r²SCAN predicts that hexagonal Co-Ir-Pt compound Co6IrPt [P-6m2, #187] has a mean Bader atomic volume of cobalt of 10.1 Å3, a mean Bader atomic volume of iridium of 17.1 Å3 and a mean Bader atomic volume of platinum of 17.1 Å3.
r²SCAN gives monoclinic nickel zirconium telluride Ni2ZrTe3 [C2/m, #12] a mean Bader atomic volume of nickel of 14.6 Å3, a mean Bader atomic volume of zirconium of 14.8 Å3 and a mean Bader atomic volume of tellurium of 33.3 Å3.